Calculated properties

orthorhombic TaPt<sub>2</sub> intermetallic (Cmcm), (110) slab; r2SCAN meta-GGA; vacuum work function 4.11 eV
cubic zirconium lead telluride (Zr<sub>6</sub>PbTe) (Pm-3), (211) slab; r2SCAN+rVV10; vacuum work function 3.54 eV
Cu6ZnAl (Fm-3m), (110) surface; r2SCAN meta-GGA; vacuum work function 4.50 eV
YScZr2N4 (R-3m), (01-18) surface; r2SCAN meta-GGA; vacuum work function 1.80 eV
trigonal magnesium zirconium nitride (MgZr<sub>2</sub>N<sub>3</sub>) (P-3m1), (01-12) slab; r2SCAN meta-GGA; vacuum work function 2.28 eV
SrNi2Ge (P63/mmc), (11-24) surface, no spin; GGA-PBEsol; vacuum work function 3.42 eV
orthorhombic ScMo<sub>2</sub>C<sub>2</sub>H (Immm), (150) slab; GGA-PBEsol; vacuum work function 3.39 eV
tetragonal WRe intermetallic (P4/nmm), (211) slab; r2SCAN meta-GGA; vacuum work function 4.37 eV
BaPd2Sb2 (P4/nmm), (101) surface; r2SCAN meta-GGA; vacuum work function 2.93 eV
InSn (P4/mmm), (201) surface; r2SCAN+rVV10; vacuum work function 4.09 eV
Li3Pt2In3 (P-4m2), (112) surface; r2SCAN meta-GGA; vacuum work function 4.14 eV
triclinic scandium titanium nitride (Sc<sub>7</sub>Ti<sub>4</sub>N<sub>12</sub>) (P-1), (21-2) slab; GGA-PBEsol; vacuum work function 3.25 eV
Mg6Pd3Sn (C2/c), (11-1) surface; r2SCAN meta-GGA; vacuum work function 3.96 eV
cubic Al1 C8 Si7 (F-43m), (110) slab; r2SCAN meta-GGA; vacuum work function 5.12 eV
Zr3TiN4 (I4/mmm), (100) surface; r2SCAN meta-GGA; vacuum work function 2.25 eV
cubic ErMgHg<sub>2</sub> intermetallic (Fm-3m), (110) slab; r2SCAN meta-GGA; vacuum work function 3.94 eV